Simulation summary

| Crystal | Space group | Case | Method | Remark | Result |
|---|---|---|---|---|---|
| bare GaAs(110) surface | - | surface Ga atom (bonded to 3 As, and to O of the adsorbate; 0.3 Å below the adsorbate-free surface's top heavy atom) beside the adsorbed product of the step MeOH → OMe* + H* (MeOH dissociates at a bond to H), at a coverage of 0.74/nm² | HSE06 ΔSCF on r²SCAN+rVV10 geometries | its lab check passed, but had no case like this; the product may have lower forms | ΔBE(Ga 2p3/2) vs. the substrate peak -0.20 eV |
| Al_Ga near the a-Al2O3/a-InGaZnO4 interface | - | 2.2 Å into the amorphous InGaZnO4 from interface 1, at a site bonded to 5 O, Fermi level at the VBM of amorphous InGaZnO4, against fcc Al and α-Ga | r2SCAN meta-GGA | one site in one model; includes a wider rearrangement of the stack; not checked against measurements | formation energy (q = +2) -3.77 eV; formation energy (q = +1) -2.91 eV |
| CH3N adsorbed on the Al/Ru-terminated RuAl(110) surface | - | - | RPBE//rev-vdW-DF2 | the same calculation in rev-vdW-DF2 missed its lab check | ΔE_form with CH4, NH3 and H2 gases as the energy reference 1.01 eV |
| monoclinic zirconia | - | complex formed by a Si-for-Zr substitution and an O interstitial, charge -1, spin 1/2, about C1 symmetry, nucleus: O with 3 Zr at 2.01 to 2.16 Å and 1 O at 2.29 Å, 2.29 Å from the atom with the most spin | HSE06 hybrid DFT | this charge is never the stable one | ¹⁷O isotropic hyperfine coupling constant -4.86 MHz; anisotropic part b of the ¹⁷O hyperfine interaction (A∥ = a_iso + 2b) -4.77 MHz; ¹⁷O quadrupolar coupling constant CQ 2.63 MHz; η_EFG 0.29; integrated spin magnetization in the atom's Voronoi volume 0.024 electrons; Ns↑ − Ns↓ in the atom's PAW sphere 0.001 electrons |
| gas-phase reaction W(OH)3Br2 + H2O → W(OH)4Br + HBr | - | - | transition-state theory with Eckart tunneling on PW6B95-D3(BJ)//ωB97X-D3(BJ) | the same calculation in ωB97M-V missed its lab check on rates; strong spin-orbit coupling is left out | log10(k∞/cm³ molecule⁻¹ s⁻¹) at 100 °C -14.5; log10(k∞/cm³ molecule⁻¹ s⁻¹) at 200 °C -14.5; log10(k∞/cm³ molecule⁻¹ s⁻¹) at 300 °C -14.4; log10(k∞/cm³ molecule⁻¹ s⁻¹) at 400 °C -14.4 |
| bare β-Si3N4(0001) | - | C atom (in C5H5Mg; bonded to H and 2 C, and to N of the surface) of reacted MgCp2 (split into C5H5Mg (on N and Si) and C5H5 (on Si)), coverage 0.67 per nm² | r²SCAN ΔSCF on r²SCAN+rVV10 geometries | its lab check passed, but had no case like this; the surface is metastable, as it has a lower form; other products may be lower | binding energy Eb of the carbon 1s level with respect to the vacuum level of the surface without adsorbates (calibrated to one measured line) 291.58 eV |
| alpha-quartz silica | P3_221, trigonal | complex formed by a Zr-for-Si substitution and an O vacancy, total magnetic moment 1 μB for q = +1 and 0 μB for q = 0 | HISS | one charge is never the lowest (negative U); this method missed its lab check | transition level ε(0/+) measured from the VBM 3.39 eV; transition level ε(0/+) measured down from the CBM 5.58 eV |
| TiN(111), with a full layer of NH in the places of the next N | - | Al atom (bonded to O and 2 C, and to N of the surface) of intact adsorbed AlMe2(OiPr), coverage 1.08 per nm² | r²SCAN on r²SCAN+rVV10 geometries | an idealized termination | Bader atomic charge q(Al) in the electronic ground state 2.36 e |
| corundum (alumina) | - | complex formed by a Ca-for-Al substitution and a Zr-for-Al substitution, charge -1, spin 1/2, about C3 symmetry, nucleus: Ca with 6 O at 2.09 to 2.29 Å, part of the defect, 2.84 Å from the atom with the most spin | r²SCAN on HSE06 geometries | - | CQ(⁴³Ca) -4.42 MHz; integrated spin magnetization in the atom's Voronoi volume 0.056 electrons |
| SiGe oxide etching by acid hydrolysis with H3O⁺(aq) (cluster Ge(OH)3-OSiH3, Ge-O bond broken) | - | explicit solvation by 2 further H2O, 1 mol dm⁻³ etchant, associative mechanism as an alternative to the lowest route found | ωB97M-V/SMD//B3LYP-D4 | this method missed its lab check; probably too high, as the hydronium must stay beside the bond | Gibbs free energy barrier at 25 °C (largest rise from the reactants or any preceding minimum) 59.6 kJ mol⁻¹ |
| a shorted capacitor of wurtzite Al0.67Sc0.33N (0001) between Mo(110) electrodes | - | 8 cation planes thick, ordered alloy with zigzag chains of the rarer cation, bcc Mo strained to fit the film, abrupt single-domain model, with Sc in place of all the outermost cations at its top interface, polarized away from the top interface | r²SCAN+rVV10 | the same calculation in HSE06 missed its lab check; carriers spilled into the film in r2SCAN+rVV10, so barriers and fields reflect a pinned band edge, not the interface | Φn (P pointing away from the interface) -0.47 eV; Φn (P pointing toward the interface) 1.61 eV; φBp at the interface where P points from the electrode into the film 3.95 eV; hole injection barrier at the electrode to which the polarization points 1.87 eV |
| a-InZnO (In:Zn = 5:1) | - | O atom (bonded to 3 In; to 4 In without the defect; 2.78 Å from the defect) at an O vacancy holding two H (charge 0; as two H on metals; the missing O was bonded to 2 In and 1 Zn; nearest metals Zn at 2.0 Å, In at 2.2 Å, In at 2.5 Å, Zn at 2.7 Å and In at 3.5 Å) | r2SCAN meta-GGA | such values missed their lab check; a learned potential made the glass; includes a lasting rearrangement of the glass | C_Q(¹⁷O) 3.52 MHz; quadrupolar asymmetry 0.64 |
| WCl6 adsorbed on Si-terminated tetragonal WSi2(112) precovered with 6.4 Cl per nm² | - | 1.24 nm² cell | rev-vdW-DF2 | this method missed its lab check on clean surfaces; the surface itself rearranges; it may split as it lands; a ligand has nearly left the adsorbed molecule; the layer has a lower arrangement that the search missed; may include a further rebuilding of the surface | adsorption energy E_ads (negative = bound) -0.69 eV |
| gas-phase ion-pair formation e⁻ + GaMe2(NMe2) → GaMe2⁻ + NMe2⁺ (rearranged) + e⁻ | - | - | r²SCAN-D4//ωB97X-D3(BJ) | not checked against measurements | thermochemical threshold Eth(0 K) 8.29 eV |
| As2Se3 with an amorphous structure | - | one triplet O2 molecule, lowest-energy interstitial site of one cell, centre 2.8 Å from the nearest pristine host atom, shortest contact with the host O···As 3.00 Å | rev-vdW-DF2 on r²SCAN+rVV10 geometries | not checked against measurements; a learned potential made the glass; the search can miss sites where the gas takes an electron or reacts | solution energy E_sol (gas-phase reference, negative = bound) -0.17 eV |
| amorphous HfO2 between TiN(001) electrodes | - | Ti atom (bonded to 5 N at 2.01 to 2.16 Å; 2.2 Å from the defect's centre; in the electrode's outer plane) at an O vacancy (2.2 Å into the amorphous HfO2 from the electrode's outer plane) in a stack | PBEsol ΔSCF on r²SCAN geometries | atoms' shifts narrowly missed their lab check; one small model of the interface; the stack has a lower, rebuilt form; includes a wider rearrangement of the stack; atoms move off their sites | XPS binding-energy shift of Ti 2p from the same atom's defect-free value -0.16 eV; Ti 2p chemical shift due to initial-state effects, relative to the same atom in the defect-free system -0.22 eV; final-state contribution to the Ti 2p core-level shift relative to the same atom without the defect 0.06 eV |
| Ge dangling bond (backed by two Si and one Ge) with added OH near the interface of SiO2 on relaxed Si0.75Ge0.25(001) | - | in the Si0.75Ge0.25, 0.9 Å away from interface 1 | HSE06 hybrid DFT | one site in one model; the passivant also bonds to other atoms; its rebonding leaves an atom further out short of a bond | total spin moment in charge state +2 0.00 μ_B |
| hydroxylated wurtzite ZnO(0001) with a bridging OH density of 5.6 × 10¹⁴ cm⁻² | - | surface Zn atom (bonded to 3 O, and to N of the adsorbate; 1.3 Å below the adsorbate-free surface's top heavy atom) beside intact adsorbed HNMe2, at a coverage of 0.92/nm² | r²SCAN+rVV10 | the slab has an unscreened polarization field; a bond of the surface opens | minimum bond distance r_min(Zn–O) 1.94 angstrom; longest Zn–O bond 1.95 angstrom; Zn–N bond length to the adsorbate 2.11 angstrom |
| AlEt3 adsorbed on bare hexagonal La2O3(0001) | - | 0.83 intact molecules per nm² | rev-vdW-DF2//r²SCAN+rVV10 | not checked against measurements; counts from the monomer, though the vapour can be largely dimers | adsorption energy (negative if bound) -2.11 eV |
| cleavage of (CH3)2NNH2* into CH3N(CH2)NH2* and H* on the (111) face of iridium predosed with 2.5 Me-amd per square nanometre | - | 1.61 nm² cell, Me-amd: N,N'-dimethylacetamidinate | harmonic transition-state theory on optB88-vdW//rev-vdW-DF2 | the same calculation in rev-vdW-DF2 missed its lab check on clean surfaces' barriers; any barrier to entering the layer is left out; may be too fast, as any rise to the separated fragments isn't counted | decadic logarithm of the reactive sticking coefficient at 300 °C in the absence of blocking by the layer -3.0 |
| yttrium-doped wurtzite AlN (8.33% of cation sites) | - | +3% biaxially strained (0001) film, disorder represented by a single Al44Y4N48 SQS, concerted polarization flip through the flat-layered hexagonal structure | HSE06 on r²SCAN+rVV10 geometries | - | theoretical bandgap energy (at the transition state) 3.9 eV |
| a-InZnO (In:Zn = 1:1) | - | O atom (of a hydroxyl; neighbours Zn at 1.90 Å (which has 4 O), Zn at 2.03 Å (4 O), In at 2.35 Å (5 O); H at 1.002 Å; 1.0 Å from the defect) at interstitial H (charge +1; as a hydroxyl; nearest metals Zn at 2.5 Å, Zn at 2.5 Å, In at 2.7 Å, In at 3.0 Å and In at 3.0 Å), broadening of 1 eV, energy axis shifted so the ZnO peak matches experiment | r²SCAN with a full core hole | such values missed their lab check; a learned potential made the glass | O K-edge absorption onset at a cross section of 0.25 Mb 533.59 eV; center of mass of the O K-edge XAS spectrum between 528 and 548 eV 539.53 eV; O K-edge XANES peak energy (peak 1 of 2) 535.9 eV; energy of the 2nd of 2 peaks in the O K-edge XANES 538.5 eV |
| the reaction RuO4* → RuO3* + O* on Ru/Si-terminated CsCl-type RuSi(110) precovered with 16.5 Ru per nm² | - | 0.97 nm² cell | optB88-vdW//rev-vdW-DF2 | the same calculation in rev-vdW-DF2 missed its lab check on clean surfaces' barriers; the surface itself rearranges; the program warned about an electronic state | ETS − E(gas-phase reactant) -6.81 eV; change in apparent activation energy relative to the clean surface, both measured from the gas phase -2.62 eV |
| As_Si substitution at the coincidence-site-lattice interface between tetragonal MoSi2(110) and a graphene bilayer | - | solute replacing Si at its most open site, area per solute 0.71 nm², 4:13 surface unit-cell matching, misorientation 13.9°, graphene ε = 2.1% / 1.8% | r²SCAN+rVV10 | not checked against measurements; an idealized interface, with no sites tried inside the graphene | ΔE_seg from a substitutional site in bulk MoSi2 (negative = attractive) -0.77 eV |
| a-GaZnO (Ga:Zn = 1:5) | - | O atom (neighbours Zn at 1.89 Å (which has 4 O), Zn at 1.89 Å (4 O), Zn at 1.94 Å (4 O); 2.55 Å from the defect) at interstitial H (charge -1; as H on metal; nearest metals Zn at 1.6 Å, Zn at 1.7 Å, Zn at 2.4 Å, Zn at 2.4 Å and Zn at 3.0 Å) | HSE06 ΔSCF on r²SCAN geometries | not checked against measurements; a learned potential made the glass; usually not the lowest form at this charge; without the cell's charged background, about 0.2 eV higher per unit of positive charge | O 1s core-level binding energy shift relative to the O average in the defect-free film -1.07 eV |
| R3m γ-InSe with 2% Br_Se (Br concentration 3.4×10²⁰ cm⁻³) | - | bulk layered compound, periodically repeated neutral dopant, 3-fold In-coordinated site in the top half of its layer along z, undoped r2SCAN+rVV10 lattice parameters, site symmetry 3m, scalar-relativistic | r²SCAN on r²SCAN+rVV10 geometries | not checked against measurements; another form is close in energy, and other methods may prefer it | change in VBM energy due to doping, with the host atom cores as reference -0.033 eV; valence-band-edge spectral weight after doping 98 %; Br character at the top of the valence band 0.4 %; conduction-band shift ΔEc relative to the undoped crystal, aligned at the host cores -0.045 eV; unfolded weight at the conduction band edge Ec 99 %; percentage contribution of bromine to the conduction band minimum (CBM) 0.9 % |
| H interstitial in 4:1:1 (In:Ga:Sn) amorphous In-Ga-Sn oxide | - | charge -1, H coordinated by Sn at 1.72 Å and In at 2.41 Å, nearest-neighbour O of H at 2.48 Å | r2SCAN meta-GGA | a learned potential made the glass; this method's wavenumbers just missed their lab check | maximum harmonic vibrational wavenumber of H 1788 cm⁻¹; Bader charge of H -0.37 e |
| Al3Ir | P6_3/mmc, hexagonal | unsupported 1.07-nm-thick nanosheet with (11-20) faces, made, 5-layer slab | r2SCAN meta-GGA | not checked against measurements | excess energy with respect to bulk at 0 K 0.246 eV atom⁻¹; excess energy per unit nominal surface area at 0 K 1.38 J m-2 |
| pristine C54 TiSi2(001) | - | surface Si atom (bonded to Si and 4 Ti, and to Hf of the adsorbate; level with the adsorbate-free surface's top heavy atom; one of 2 alike) beside intact adsorbed Hf(NEtMe)4, at a coverage of 0.64/nm² | r²SCAN+rVV10 | the thin slab distorts; the surface is metastable, as it has a lower form | d(Si–Si) 2.50 angstrom; minimum bond distance r_min(Si–Ti) 2.55 angstrom; longest Si–Ti bond 2.83 angstrom; Si–Hf bond length to the adsorbate 2.88 angstrom |
| the sublimation 1/2 Mg2(C8H17N2)4(s) → MgC16H34N4(g) (C8H17N2 has SMILES CC[N-]C(C)=NC(C)(C)C) | - | molecular crystal, space group P21/c, 4 formula units per primitive cell, an ordered model of a disordered crystal | rev-vdW-DF2 | this method missed its lab check on differences between like compounds; this functional's sublimation energies depend on the pseudopotentials | vibrationless sublimation energy Δ_subE at 0 K 145.0 kJ mol⁻¹; estimated sublimation enthalpy ΔH_sub at 298 K (static ΔE_sub − 2RT) 140.0 kJ mol⁻¹ |
| InMe3 adsorbed on bare anatase TiO2(001) | - | coverage 0.78 per nm², intact | rev-vdW-DF2//r²SCAN+rVV10 | not checked against measurements; partly dissociated, with a bond stretched by over 18%; the real surface's reconstruction is left out; the surface is metastable, as it has a lower form; at best metastable, as a reacted form is lower in r2SCAN+rVV10; a bond of the surface opens | adsorption energy (negative if bound) -1.55 eV |
| the reaction C6H6* → CHCHCHCHCHCH* on Rh(100) | - | - | harmonic transition-state theory on rev-vdW-DF2 | this method missed its lab check on barriers | log10 of the rate constant of the forward reaction in s⁻¹ at 200 °C -3.7; log10 of the rate constant of the forward reaction in s⁻¹ at 300 °C -0.8; log10 of the rate constant of the forward reaction in s⁻¹ at 400 °C 1.2; lg(k_rev/s⁻¹) at 300 °C 5.6; base-10 logarithm of the reactive sticking coefficient at 300 °C 0.0 |